Calculated properties

[r²SCAN] Ta4Ag3LiO12 [No. 146], Va_O× center: change of the net moment by a vacancy = 0.00 μB